With PBE+D2, we obtain for Li4H8O4Br3Cl in Pm (remark: doubtful: it includes the strain energy of another functional's geometry) an energy relative to the composition-weighted average of LiH2OCl and LiH2OBr in their Cmcm forms of 2.063 meV/atom.
Calculations on monoclinic Br1 Cl1 H4 Li2 O2 in P21/m with PBE+D3 yield an energy relative to the composition-weighted average of LiH2OCl and LiH2OBr in their Cmcm forms of 3.221 meV/atom.